Computed values

adsorbed CH<sub>3</sub>C(CH)OH on Si-terminated CoSi<sub>2</sub>(111)
functional: rev-vdW-DF2
shortest bond from adsorbate C to surface Si: 1.86 Å
shortest bond from adsorbate C to surface Co: 2.20 Å
longest C-H bond length within the adsorbate: 1.10 Å
longest C-C bond length within the adsorbate: 1.49 Å
C-O bond length within the adsorbate: 1.33 Å
O-H bond length within the adsorbate: 1.00 Å

C<sub>2</sub>H<sub>5</sub>* on NiSi(010) (Ni/Si termination, cell with b < a < c)
functional: rev-vdW-DF2
shortest bond from adsorbate C to surface Si: 1.91 Å
C-H bond length within the adsorbate: 1.10 Å
C-C bond length within the adsorbate: 1.53 Å